First-principles data

amorphous multicomponent oxide with In, Ga and Zn cations in a mole ratio of 10:1:1, O atom (bonded to 4 In; 2.77 Å from the defect) at an O vacancy holding two H (charge 0; as two H on metals; the missing O was bonded to 2 In and 1 Ga; nearest metals In at 1.8 Å, In at 2.1 Å, Ga at 2.9 Å, In at 3.2 Å and In at 3.5 Å) | r²SCAN (remark: such values missed their lab check; a learned potential made the glass) | ¹⁷O NMR quadrupolar coupling parameter C_Q: -2.46 MHz | electric field gradient asymmetry parameter: 0.14
β-gallium oxide (No. 12), Li atom occupying a Ga lattice site next to a missing O atom, charge -1, spin 1/2, on the O site with 3 Ga at a mean 1.91 Å and the Ga site with 6 O at a mean 2.00 Å, about C1 symmetry, nucleus: O with 3 Ga at 1.84 to 1.94 Å, 1.86 Å from the atom with the most spin | DD-PBE0 on HSE06 geometries (remark: this charge is never the stable one) | isotropic ¹⁷O HFCC: -57.7 MHz | axial component of the ¹⁷O hyperfine tensor, (A∥ − A$_{iso}$)/2: -11.8 MHz | ¹⁷O NQCC: 6.66 MHz | Voronoi spin population of the atom: 0.071 electrons
layered hexagonal (held flat) AlN with Zn on 8.33% of the cation sites and Hf on 8.33% of the cation sites, clamped to the wurtzite phase's (0001) plane at 0% biaxial strain, one quasi-random Al40Zn4Hf4N48 cell | r²SCAN (remark: the same calculation in HSE06 missed its lab check) | calculated band gap (counting any defect levels): 2.6 eV
interstitial H near the interface of HfO2/SiO2 on Si(001) (model 2), 0.6 Å into the Si from interface 4, the lower (001) face of Si against SiO2, bonded to 1 O at charge +1, bonded to 1 Hf + 1 Si at charge -1 | HSE06 (remark: one site in one model; this method missed its lab check) | isotropic HFCC (29Si) of the atom with the largest spin population, charge state 0: -151.4 MHz
a free-standing (112) film of 8 cation layers cut from tetragonal (P42/nmc) HfO2, indexed on a 3.6 × 3.6 × 5.2 Å cell, with 2 H2O taken up on each face per 36 Å² cell | r²SCAN+rVV10 (remark: not checked against measurements; it may have no barrier to the lower form; only metastable) | σ$_{surf}$ along the 5.04 Å cell vector (tension-positive convention): -1.57 N/m | surface stress perpendicular to the 5.04 Å cell edge (tensile positive): 2.05 N/m | absolute in-plane shear surface stress parallel to the 5.04 Å cell edge: 0.03 N/m
*HCOOH → *CHOH + *O on Mo(321) predosed with iodine to 5.4 atoms nm⁻², supercell area of 1.11 nm² | harmonic transition-state theory on RPBE//rev-vdW-DF2 (remark: the layer rearranges into a higher form than its reference, and a lower one may exist) | log10 k$_{b}$ (s⁻¹ per site, unit coverages) at 300 °C: 3.2
loss of one H atom from adsorbed (CH3)2NNH2 to the Rh(111) surface, leaving CH3N(CH2)NH2* and H*, at a fluorine precoverage of 9.9 atoms per nm², 1.01 nm² cell | RPBE//rev-vdW-DF2 | forward activation barrier from the adsorbed reactant: 0.61 eV | ΔE$_{TS}$ relative to the clean surface (gas-phase reference for both): -1.75 eV
InGaZnO$_{4}$ quenched into the amorphous state at 3 K ps⁻¹, Ga atom (with a share of the trapped electrons; neighbours O at 1.87, 1.90 and 1.91 Å; nearest metal Ga at 2.54 Å; 1.59 Å from the defect) at an O vacancy with one H 2.2 Å away (charge -1; as H on metal; the missing O was bonded to 2 Ga and 1 Zn; the metals nearest to the vacant site are Ga at 1.6 Å, Ga at 1.6 Å, Zn at 2.1 Å, Ga at 3.2 Å and Zn at 3.4 Å) | r²SCAN ΔSCF (remark: not checked against measurements; a learned potential made the glass; metals trap two of the electrons, and in HSE06 such forms are almost never as stable as charge +1; without the cell's charged background, about 0.2 eV higher per unit of positive charge) | gallium 2p core-level binding energy minus its mean value in the film without defects: -0.29 eV
Si$_{28}$B$_{24}$N$_{54}$C$_{8}$H$_{10}$ model of amorphous SiBCN with 8 at.% hydrogen, reaction B-C + HBr → B-Br + H-C of one molecule with one B-C bond, for a single 1.63 Å bond selected for its low transition-state energy, attacked B coordinated by 2 N and 1 C, leaving C by 3 B and 1 Si at 99°, 117° and 120° to that bond | r²SCAN+rVV10 (remark: this method missed its lab check on reaction energies; the glass is a bond-switching model; this glass's gap and easiest reactions may be those of defects; the molecule splits at another bond first) | product-state energy with the free molecule plus empty glass as the zero of energy (negative = more stable): 0.99 eV
P incorporated interstitially just under the mixed Co–Si termination of CoSi$_{2}$(110), P in its lowest-energy position at depths up to 2.15 Å, 1.2 atoms nm⁻² | rev-vdW-DF2 | perpendicular height of phosphorus measured from the outermost atoms of the clean surface: -2.18 Å | r(P–nearest Co): 2.22 Å | r(P–nearest Si): 2.25 Å | P Bader charge: -0.79 e
fluorinated α-Al$_{2}$O$_{3}$ (0001) surface with an F coverage of 10.2 nm⁻², ligand transfer F* + Zn(CH3)2 → CH3* + ZnF(CH3), which hands CH3 to a top Al atom (originally bonded to 2 O and 2 F), 1.37 nm² supercell | rev-vdW-DF2//r²SCAN+rVV10 (remark: not checked against measurements; the starting site has a lower form) | energy of the most strongly bound state found relative to the separated reactants: -1.03 eV | reaction energy from the most stable bound state found to the separated products: 1.51 eV
adsorbed Cu monomer on the p(2×2) buckled-dimer phase of clean Si(100) | r²SCAN+rVV10 (remark: this method missed its lab check on metal adatoms; may depend on the cell and k-mesh; one such structure, met by chance) | adsorption energy relative to the gas-phase atom after incorporation into or restructuring of the surface: -3.735 eV